DFT results

The (Hᵢ + V_As) complex in cubic BAs (charge +1, C3v symmetry, local vibrational mode: the highest of 3 found about its light atoms, mainly a stretch of B-H) was studied in DFT-r2SCAN, where its share of the mode's kinetic energy (on the defect's H) equals 0.92, its share of the mode's kinetic energy (on a B 1.20 Å from the defect's H) equals 0.08 and its angle of the motion from a ⟨111⟩ direction (for the defect's H) equals 0 degrees. Within r²SCAN-D4/SMD//B3LYP-D4, the aqueous cleavage of the Si-Cl bond of Si(SiH3)3-Cl (a cluster model of silicon after a halogen's etch) by F⁻ (3 further explicit waters, etchant at 1 mol/L, associative path) (remark: this method missed its lab check; the change with temperature is unreliable; rough, as its top isn't a saddle) is found to have a log10 of the Eyring rate per bond in s⁻¹ (80 °C, 1 mol/L of etchant) of 6.6. Within DFT-HSE06, the (Nb_Hf + F_O) complex in monoclinic HfO₂ in P2₁/c, No. 14 (charge +1, spin 1/2, on the O site with 3 Hf at a mean 2.08 Å, about C1 symmetry, nucleus: Hf with 7 O at 2.03 to 2.28 Å, 3.35 Å from the atom with the most spin) (remark: hardly checked against measurements for such a metal; the isotropic part lacks core polarization) is found to have a principal ¹⁷⁷Hf hyperfine value (smallest in size) of 9.82 MHz, a principal ¹⁷⁷Hf hyperfine value (middle in size) of 10.1 MHz and a principal ¹⁷⁷Hf hyperfine value (largest in size) of 11.5 MHz. Within DD-PBE0 on HSE06 geometries, Zr on La's site next to interstitial O in hexagonal La2O3 in P-3m1 (charge +2, spin 1/2, about C1 symmetry, nucleus: O with 4 La at 2.37 to 2.40 Å, 2.76 Å from the atom with the most spin) is found to have an isotropic ¹⁷O hyperfine coupling a of -5.59 MHz, an axial ¹⁷O hyperfine coupling b (A∥ = a + 2b) of -6.23 MHz, a quadrupole coupling eQVzz/h of ¹⁷O of -0.42 MHz and a net spin on the atom (in its Voronoi cell) of 0.035 electrons. hydrolysis of the Si–Si bond in the SiGe cluster model Si(OH)₃-Si(GeH₃)₃ in aqueous solution (+3 explicit H2O, pure H2O, direct, no adduct) was studied in LC-ωPBE-D3(BJ)/SMD//B3LYP-D4 (remark: this method missed its lab check), where its Gibbs energy of the reactant complex relative to the separated reactants (25 °C) equals 5.1 kJ/mol, its Gibbs energy of the first transition state relative to the separated reactants (Si-O forms, Si-Si breaks and H transfer, 25 °C) equals 96.8 kJ/mol, its Gibbs energy of the intermediate relative to the separated reactants (with the bond broken and a new group on the center, 25 °C) equals 64.5 kJ/mol, its Gibbs energy of the second transition state relative to the separated reactants (H transfer, 25 °C) equals 64.2 kJ/mol and its Gibbs energy of the product complex relative to the separated reactants (25 °C) equals -69.9 kJ/mol. Within PBEsol on r²SCAN geometries, Rh diffusion via vacancies in MoC in P6̄m2, No. 187 (C-site substitutional–vacancy pair, vacancy also on the C site) (remark: not checked against measurements; the host rearranges differently round the pair and the lone vacancy) is found to have a solute-vacancy binding energy (positive if they attract) of 1.08 eV. a single zirconium adatom at the B-type step edge, with its triangular microfacet, on ruthenium (0001) was studied in r²SCAN+rVV10 (remark: this method missed its lab check on metal adatoms; the slab's magnetism may be an artefact), where its adsorption energy at the step's foot, from the free atom (negative if bound) equals -7.589 eV. polar orthorhombic (Pca21) ZrO2 with La on 6.25% of the cation sites and H on 3.12% of the anion sites (stress-free, one quasi-random Zr30La2O62H2 cell, uniform polarization reversal with the polar and spacer layers swapping roles) was studied in r²SCAN+rVV10, where its volume per cation site (at the transition state) equals 34.70 Å³ and its calculated band gap (at the transition state) equals 4.38 eV. Within optB88-vdW on rev-vdW-DF2 geometries, an ordered monolayer of the phosphonic acid C6H6F9O3P (R-PO(OH)2 → RPO3H* + H*, R = 1H,1H,2H,2H-perfluorohexyl, H* on a surface anion) on pristine AlN(101̄0) (packing density 2.59 molecules/nm², 2 per supercell) (remark: not checked against measurements; protons moved, so the layer isn't quite the equation's product) is found to have a reaction energy per molecule (from the uncoated surface and the gas, negative if favourable) of -7.27 eV. Within HSE06 on r²SCAN geometries, an O atom (bonded to 2 In and 1 Ga; 2.91 Å from the defect) at an O vacancy (charge 0; the missing O was bonded to 3 Ga; nearest metals Ga at 1.5 Å, In at 2.2 Å, Ga at 2.8 Å, Ga at 2.9 Å and Ga at 3.4 Å) in amorphous indium-gallium oxide (1:2 In:Ga) (remark: such values missed their lab check; a learned potential made the glass) is found to have a quadrupole coupling C_Q of ¹⁷O of -3.88 MHz. Within DD-PBE0 on HSE06 geometries, the point defect Re_Al in sapphire (Al₂O₃) (charge -1, spin 1/2, about C1 symmetry, nucleus: Al with 6 O at 1.81 to 1.98 Å, 3.47 Å from the atom with the most spin) is found to have a quadrupole coupling eQVzz/h of ²⁷Al of -4.30 MHz and a net spin on the atom (in its Voronoi cell) of 0.003 electrons. Within DFT-PBEsol, interstitial B diffusion in B3 AlAs (path: the lowest for long-range travel, charge -1) (remark: a rival form or path lies close; not checked against measurements) is found to have a lowest principal value of the saddle's elastic dipole less the ground state's orientation average (positive if it expands the crystal) of -14.4 eV, a middle principal value of the saddle's elastic dipole less the ground state's orientation average (positive if it expands the crystal) of -4.2 eV and a highest principal value of the saddle's elastic dipole less the ground state's orientation average (positive if it expands the crystal) of 9.5 eV.